Relaxed structures from a DFT study of NF3 adsorbed on hydroxylated β-Ga2O3(010), with 5.8 terminal OH and 5.8 bridging OH per nm²

They can include metastable forms and reference structures, such as a clean host or a free molecule. Learned potentials proposed many of the starting structures, and made any amorphous part.

A slab (F3Ga48H32NO88), relaxed in r2SCAN+rVV10 with the first 64 atoms held:
172
Lattice="11.595 0 0 -2.9132 11.8541 0 0 0 29" pbc="T T F"
H 0.086 2.013 5
H 5.877 2.017 5.003
H 3.481 5.823 5.08
H 9.279 5.826 5.08
H 0.776 6.104 5.14
H 6.575 6.106 5.142
H 3.143 9.469 5.338
H 8.938 9.467 5.337
O 2.661 6.245 5.365
O 8.458 6.245 5.366
O -0.102 5.953 5.536
O 5.697 5.956 5.538
O 2.764 10.25 5.752
O 8.56 10.249 5.751
O -0.211 1.915 5.909
O 5.583 1.913 5.912
H -0.789 7.461 6.334
H 5.008 7.463 6.335
H 4.661 0.448 6.402
H 10.461 0.448 6.402
H -1.98 11.414 6.382
H 3.818 11.414 6.382
H 4.384 3.201 6.571
H 10.173 3.206 6.567
Ga 0.117 4.928 7.009
Ga 5.914 4.929 7.009
Ga 2.827 6.977 6.999
Ga 8.624 6.977 7
O 1.466 0.061 7.066
O 7.263 0.061 7.067
O -1.32 7.886 7.054
O 4.476 7.888 7.054
O 1.3 11.826 7.138
O 7.098 11.827 7.137
O 1.547 3.789 7.156
O 7.344 3.789 7.156
O 4.306 3.982 7.152
O 10.102 3.982 7.155
O 1.374 8.075 7.207
O 7.172 8.075 7.207
Ga 1.709 9.922 7.244
Ga 7.506 9.922 7.244
Ga 1.116 1.959 7.26
Ga 6.912 1.959 7.261
Ga 2.921 4.041 8.534
Ga 8.717 4.042 8.535
Ga 4.236 1.048 8.644
Ga 10.034 1.049 8.644
O 2.686 2.036 8.598
O 8.483 2.036 8.598
O 0.06 5.902 8.586
O 5.857 5.903 8.587
O 2.857 5.961 8.554
O 8.654 5.961 8.554
Ga -0.029 7.827 8.558
Ga 5.768 7.827 8.558
O 0.17 9.835 8.603
O 5.967 9.835 8.604
Ga -1.381 10.825 8.586
Ga 4.416 10.825 8.587
O 2.834 9.941 8.747
O 8.632 9.941 8.747
O 0.025 1.931 8.768
O 5.823 1.93 8.769
O -1.292 7.886 10.044
O 4.511 7.886 10.035
O 1.543 3.846 10.126
O 7.332 3.856 10.141
O 4.145 3.98 10.067
O 9.938 3.989 10.058
Ga -0.034 4.834 10.069
Ga 5.753 4.848 10.089
Ga 2.903 7.008 10.058
Ga 8.7 7.002 10.072
O 1.33 8.011 10.137
O 7.13 8.014 10.136
O -1.396 11.819 10.146
O 4.281 0.038 10.182
O 10.068 0.054 10.194
Ga 1.331 1.879 10.213
Ga 7.123 1.878 10.224
Ga 1.551 9.984 10.209
Ga 7.346 10 10.209
O 4.39 11.82 10.156
Ga 5.694 7.816 11.547
O 2.785 2.039 11.643
Ga 2.989 4.04 11.609
Ga 8.762 4.059 11.578
O 0.035 5.896 11.575
O 5.827 5.894 11.609
O 2.815 5.964 11.565
O 8.602 5.975 11.597
Ga -0.121 7.808 11.565
O 0.1 9.792 11.648
O 5.904 9.814 11.649
Ga 4.359 1.054 11.716
Ga 10.138 1.073 11.741
O 0.168 1.914 11.731
O 8.56 2.073 11.656
O 2.717 9.933 11.733
O 8.517 9.934 11.736
Ga -1.467 10.803 11.682
Ga 4.325 10.81 11.707
O 5.958 1.941 11.756
O 10.028 4.023 13.028
O -1.38 7.832 13.046
O 4.398 7.889 12.983
O 1.619 3.895 13.106
O 4.207 4.04 13.108
Ga 0.051 4.84 13.077
Ga 2.829 6.969 13.08
Ga 8.614 6.96 13.148
O 7.06 7.958 13.147
O 4.328 0.003 13.246
Ga 1.428 1.888 13.222
O 7.381 3.931 13.227
Ga 5.804 4.897 13.158
O 1.283 7.971 13.168
Ga 1.473 9.942 13.23
Ga 7.266 9.983 13.222
O -1.407 11.806 13.236
O 4.353 11.841 13.245
O 10.092 0.053 13.275
Ga 7.216 1.919 13.256
Ga -0.252 7.822 14.543
Ga 5.526 7.887 14.467
O 0.066 2.023 14.611
O 2.792 2.098 14.575
O 8.589 2.132 14.587
Ga 8.976 4.002 14.592
O 0.097 5.915 14.583
O 2.859 5.985 14.638
O 0.093 9.689 14.608
O 5.889 9.709 14.604
Ga 4.25 1.077 14.729
Ga 3.023 4.003 14.688
O 8.658 5.932 14.695
O 5.849 6.023 14.677
O 8.56 9.876 14.734
Ga -1.393 10.754 14.744
Ga 10.063 1.089 14.843
O 5.864 1.961 14.753
O 2.824 9.952 14.752
Ga 4.485 10.871 14.81
H 5.645 2.824 15.194
H 2.972 9.11 15.221
H 0.282 2.684 15.292
H 0.675 5.495 15.255
H 3.332 6.472 15.339
H 5.382 5.505 15.386
H 9.208 6.418 15.369
H 8.046 10.338 15.444
O 4.551 4.058 15.833
F 4.248 7.88 15.831
F 1.54 4.113 15.878
O 9.912 3.835 16.146
O -1.253 7.527 16.067
H 1.622 11.003 16.122
O 4.15 0.027 16.3
O 10.391 0.013 16.266
H 7.252 0.806 16.281
O -1.184 11.454 16.418
O 4.664 11.756 16.361
H 10.262 4.668 16.475
H -1.588 8.317 16.502
H 0.206 11.756 16.518
H 0.984 0.14 16.712
H 4.307 3.782 16.728
H 6.619 11.708 16.696
F 3.177 2.475 17.733
N 1.553 2.601 17.808
O 1.27 3.346 18.585
